DFT results

DFT-r2SCAN gives a (010) slab of orthorhombic ZrTiSi₂ (zirconium titanium silicide) (#31) (20.3 Å slab) an E_vac − EF of 2.5 eV.

DFT-r2SCAN gives a (010) slab of orthorhombic Ti₂CrN₃ (titanium chromium nitride) (#71) (8.3 Å slab) an E_vac − EF of 3.2 eV.

DFT (LDA) predicts that a (101) surface slab of strontium iron arsenide (SrFe₂As₂) (thickness ≈ 8 Å) (remark: doubtful) has an E_vac − EF of 3.7 eV.

PW91 predicts that fluorite-type platinum dialuminide(111) (6.8 Å slab) has an E_vac − EF of 4.2 eV.

DFT-PBEsol gives rhombohedral intermetallic RuNi(11-20) (#166) (9.1 Å slab) an E_vac − EF of 4.6 eV.

DFT-r2SCAN predicts that a (11-20) slab of hexagonal tantalum mononitride (TaN) (#187) (8.7 Å slab) has an E_vac − EF of 4.6 eV. Measurements on TaN (phase not stated) find a work function of 4.3 eV (film, approximate, gate metal).

PBE+D3 gives hcp copper(0001) (8.3 Å slab) an E_vac − EF of 4.4 eV. When Cu (phase not stated) is measured, the work function is 4.48 eV (mean of literature values, surface cleanliness less certain).

DFT-PBEsol predicts that monoclinic TiNbGeSi₃(100) (#5) (8.4 Å slab) has an E_vac − EF of 4.4 eV.

optB88-vdW predicts that a 2D sheet of TaMoS₄ (tantalum molybdenum sulfide) has an E_vac − EF of 6.1 eV.

r2SCAN+rVV10 gives tetragonal intermetallic W₂Ga₅(100) (#127) (13.6 Å slab) an E_vac − EF of 4.8 eV.

DFT-PBE gives tetragonal Sr₄As₂O(100) (#139) (7.3 Å slab) an E_vac − EF of 2.9 eV.

DFT-PBE predicts that a (110) slab of tetragonal SrPdPtAs₂ (strontium palladium platinum arsenide) (#129) (4.4 Å slab) has an E_vac − EF of 3.7 eV.

DFT-PBE gives cubic intermetallic IrInBi(110) (#216) (11.4 Å slab) an E_vac − EF of 4.3 eV.

DFT-HSE06 predicts that a neutral Pd vacancy in a sheet of PdTa2Se5 (32-atom cell) (remark: doubtful: this k-mesh is coarse for a metal) has an E_vac − EF of 5.3 eV.

DFT-PBEsol gives a (010) slab of monoclinic Au₃In₂Sb (gold indium antimonide) (#12) (7.9 Å slab) an E_vac − EF of 4.2 eV.

DFT-PBEsol predicts that a (001) slab of cubic platinum (Pt) (#225) (17.6 Å slab) has an E_vac − EF of 5.8 eV. Experimentally, Pt (Fm-3m) has a work function of 5.7 eV (approximate mid-value of reported values).